DFT results

* Cl diffusion along the coincidence interface of Mo(110) with Si-terminated 3C-SiC(111), commensurate 6:5 interface supercell, rotated 19.5°, SiC strained 2.3%/0.2%: RPBE (remark: the same calculation in r2SCAN missed its lab check; an idealized interface) segregation energy, E_seg, with respect to the most stable bulk site in Mo (negative for attraction) -2.25 eV
* O diffusion along the Σ5 (001) twist grain boundary in bcc Mo: RPBE (remark: the same calculation in r2SCAN missed its lab check) segregation energy, E_seg, with respect to the most stable bulk site in Mo (negative for attraction) -2.39 eV
* Zn diffusion along the coincidence interface of Mo(110) with β-Si₃N₄(0001), commensurate 15:2 interface supercell, rotated 19.5°, Si₃N₄ strained 3.6%/1.5%: r²SCAN (remark: this method missed its lab check; an idealized interface) segregation energy, E_seg, with respect to the most stable bulk site in Mo (negative for attraction) -0.77 eV